Calculated properties

Li6VPO8 (Pm)
functional: PET-OMat-S (machine-learned potential)
Voigt–Reuss–Hill shear modulus: 39.78 GPa
Young's modulus (Voigt–Reuss–Hill average): 99.41 GPa
highest phonon frequency at q = 0 for the cell used in the calculation: 978.4 cm^-1
ΔH_mix relative to Li3VO4 (Pmn21) and Li3PO4 (Pmn21): 2.140 meV atom⁻¹
Poisson's ratio (Voigt–Reuss–Hill average): 0.249
longitudinal acoustic velocity (polycrystalline average): 6.897 km s⁻¹

ordered InP0.75Sb0.25 (I-42m)
functional: PBE+D3(BJ)
Voigt–Reuss–Hill shear modulus: 27.31 GPa
Young's modulus (Voigt–Reuss–Hill average): 70.76 GPa
C11: 81.69 GPa
C12: 45.64 GPa
C13: 45.76 GPa
C33: 80.89 GPa

beta-Sn3N4 (P63/m)
functional: PBEsol
Voigt–Reuss–Hill shear modulus: 31.35 GPa
Young's modulus (Voigt–Reuss–Hill average): 86.20 GPa
C11: 142.9 GPa
C12: 108.9 GPa
C13: 71.46 GPa
C33: 257.3 GPa
observed: Sn3N4 (γ, spinel, Fd-3m): shear modulus = 64 GPa (nanoindentation)

Fe2CoNiB4 (Pm)
functional: SevenNet-l3i5 (machine-learned potential)
Voigt–Reuss–Hill shear modulus: 85.91 GPa
Young's modulus (Voigt–Reuss–Hill average): 229.3 GPa

Nb3W5 (Im-3m)
functional: MACE-MPA-0 (machine-learned potential)
Voigt–Reuss–Hill shear modulus: 109.2 GPa
Young's modulus (Voigt–Reuss–Hill average): 292.5 GPa
C11: 511.4 GPa
C12: 198.0 GPa
C44: 85.54 GPa
highest phonon frequency at q = 0 for the cell used in the calculation: 245.1 cm^-1

VMoH (Cm)
functional: SevenNet-0 (machine-learned potential)
Voigt–Reuss–Hill shear modulus: 29.42 GPa
Young's modulus (Voigt–Reuss–Hill average): 84.82 GPa
Poisson's ratio (Voigt–Reuss–Hill average): 0.442
longitudinal acoustic velocity (polycrystalline average): 5.978 km s⁻¹
polycrystalline transverse sound velocity: 1.933 km s⁻¹
Debye temperature derived from elastic moduli: 300.2 K

InAl6P5As2 (Imm2)
functional: MACE-MPA-0 (machine-learned potential)
Voigt–Reuss–Hill shear modulus: 39.35 GPa
Young's modulus (Voigt–Reuss–Hill average): 102.7 GPa

CdHgZnTe3 (P3m1)
functional: Stillinger-Weber (force field)
Voigt–Reuss–Hill shear modulus: 17.92 GPa
Young's modulus (Voigt–Reuss–Hill average): 47.63 GPa
C11: 76.83 GPa
C12: 35.69 GPa
C13: 30.87 GPa
C33: 70.67 GPa

Li4AgCuBi2 (R3m)
functional: PET-OMat-S (machine-learned potential)
Voigt–Reuss–Hill shear modulus: 14.51 GPa
Young's modulus (Voigt–Reuss–Hill average): 38.99 GPa
C11: 75.45 GPa
C12: 29.20 GPa
C13: 18.83 GPa
C33: 88.92 GPa

NiPd2Sb4 (Cm)
functional: SevenNet-0 (machine-learned potential)
Voigt–Reuss–Hill shear modulus: 6.71 GPa
Young's modulus (Voigt–Reuss–Hill average): 19.61 GPa
highest phonon frequency at q = 0 for the cell used in the calculation: 160.9 cm^-1
Poisson's ratio (Voigt–Reuss–Hill average): 0.460
longitudinal acoustic velocity (polycrystalline average): 3.285 km s⁻¹
polycrystalline transverse sound velocity: 0.890 km s⁻¹

Cs5RbAu2Ge8 (Pm)
functional: MACE-MPA-0 (machine-learned potential)
Voigt–Reuss–Hill shear modulus: 6.65 GPa
Young's modulus (Voigt–Reuss–Hill average): 17.46 GPa
highest phonon frequency at q = 0 for the cell used in the calculation: 231.7 cm^-1
ΔH_mix relative to Rb3AuGe4 (Pmmn) and Cs3AuGe4 (Pmmn): 2.598 meV atom⁻¹
Poisson's ratio (Voigt–Reuss–Hill average): 0.312
longitudinal acoustic velocity (polycrystalline average): 2.253 km s⁻¹

Pb8TeSSe6 (P2/m)
functional: GFN1-xTB (tight binding)
Voigt–Reuss–Hill shear modulus: 47.71 GPa
Young's modulus (Voigt–Reuss–Hill average): 123.1 GPa
highest phonon frequency at q = 0 for the cell used in the calculation: 250.8 cm^-1
ΔH_mix relative to Pb4SSe3 (R-3m) and Pb4TeSe3 (R-3m): 9.127 meV atom⁻¹
Poisson's ratio (Voigt–Reuss–Hill average): 0.290
longitudinal acoustic velocity (polycrystalline average): 4.210 km s⁻¹

Zr2S3O (Pmc21)
functional: SevenNet-l3i5 (machine-learned potential)
Voigt–Reuss–Hill shear modulus: 50.87 GPa
Young's modulus (Voigt–Reuss–Hill average): 133.1 GPa
highest phonon frequency at q = 0 for the cell used in the calculation: 489.6 cm^-1
Poisson's ratio (Voigt–Reuss–Hill average): 0.308
longitudinal acoustic velocity (polycrystalline average): 6.021 km s⁻¹
polycrystalline transverse sound velocity: 3.169 km s⁻¹

FeCoNi (I4mm)
functional: EAM (force field)
Voigt–Reuss–Hill shear modulus: 56.22 GPa
Young's modulus (Voigt–Reuss–Hill average): 150.5 GPa
C11: 264.8 GPa
C12: 60.30 GPa
C13: 143.1 GPa
C33: 173.9 GPa
observed: FeCoNi (Fm-3m): shear modulus = 60 GPa (polycrystal), Young's modulus = 162 GPa (polycrystal)

Sr2Pb2Bi2AsCl3 (Cm)
functional: PET-MAD-S 1.6 (machine-learned potential)
Voigt–Reuss–Hill shear modulus: 10.27 GPa
Young's modulus (Voigt–Reuss–Hill average): 27.61 GPa
highest phonon frequency at q = 0 for the cell used in the calculation: 191.8 cm^-1
Poisson's ratio (Voigt–Reuss–Hill average): 0.344
longitudinal acoustic velocity (polycrystalline average): 2.643 km s⁻¹
polycrystalline transverse sound velocity: 1.289 km s⁻¹

CsBiRe2O8 (P-3m1)
functional: PET-MAD-S 1.6 (machine-learned potential)
Voigt–Reuss–Hill shear modulus: 5.72 GPa
Young's modulus (Voigt–Reuss–Hill average): 15.51 GPa
C11: 29.18 GPa
C12: 19.88 GPa
C13: 12.71 GPa
C33: 19.25 GPa

ordered Si0.25Ge0.75C (P-43m)
functional: CHGNet 0.3.0 (machine-learned potential)
Voigt–Reuss–Hill shear modulus: 35.58 GPa
Young's modulus (Voigt–Reuss–Hill average): 102.7 GPa
ΔH_mix relative to SiC (F-43m) and GeC (F-43m): -15.84 meV atom⁻¹
Poisson's ratio (Voigt–Reuss–Hill average): 0.442
Vickers hardness H_V from an empirical formula: 5.373 GPa
longitudinal acoustic velocity (polycrystalline average): 8.136 km s⁻¹

MoB4 (Immm)
functional: PET-OMAD-S (machine-learned potential)
Voigt–Reuss–Hill shear modulus: 224.1 GPa
Young's modulus (Voigt–Reuss–Hill average): 527.5 GPa

TaNb3AsP3 (Cm)
functional: PET-OMat-S (machine-learned potential)
Voigt–Reuss–Hill shear modulus: 104.2 GPa
Young's modulus (Voigt–Reuss–Hill average): 262.9 GPa

Cs3Rb3Cl3I2Br (Cmm2)
functional: PBEsol
Voigt–Reuss–Hill shear modulus: 7.84 GPa
Young's modulus (Voigt–Reuss–Hill average): 20.21 GPa
highest phonon frequency at q = 0 for the cell used in the calculation: 114.2 cm^-1
ΔH_mix relative to CsRbClBr (P4mm) and CsRbClI (P4mm): 4.475 meV atom⁻¹

In3Al2BP3Sb3 (P31m)
functional: PET-OMat-S (machine-learned potential)
Voigt–Reuss–Hill shear modulus: 32.28 GPa
Young's modulus (Voigt–Reuss–Hill average): 81.74 GPa
highest phonon frequency at q = 0 for the cell used in the calculation: 602.1 cm^-1
ΔH_mix relative to InAlPSb (P3m1) and InBPSb (P3m1): -13.91 meV atom⁻¹
Poisson's ratio (Voigt–Reuss–Hill average): 0.266
Vickers hardness H_V from an empirical formula: 4.875 GPa

MgCdZn6O8 (Pm)
functional: SevenNet-0 (machine-learned potential)
Voigt–Reuss–Hill shear modulus: 36.03 GPa
Young's modulus (Voigt–Reuss–Hill average): 98.62 GPa
highest phonon frequency at q = 0 for the cell used in the calculation: 541.5 cm^-1
ΔH_mix relative to MgZn3O4 (Pm) and CdZn3O4 (Pm): 3.807 meV atom⁻¹
Poisson's ratio (Voigt–Reuss–Hill average): 0.368
longitudinal acoustic velocity (polycrystalline average): 5.724 km s⁻¹

In6As5Sb (P3m1)
functional: PBEsol
Voigt–Reuss–Hill shear modulus: 23.79 GPa
Young's modulus (Voigt–Reuss–Hill average): 62.01 GPa
C11: 85.57 GPa
C12: 40.19 GPa
C13: 29.46 GPa

InGaN2 (P-4m2)
functional: PBEsol+D3(BJ)
Voigt–Reuss–Hill shear modulus: 70.95 GPa
Young's modulus (Voigt–Reuss–Hill average): 187.1 GPa
ΔH_mix relative to InN (F-43m) and GaN (F-43m): 34.38 meV atom⁻¹
Poisson's ratio (Voigt–Reuss–Hill average): 0.318
longitudinal acoustic velocity (polycrystalline average): 6.339 km s⁻¹
polycrystalline transverse sound velocity: 3.272 km s⁻¹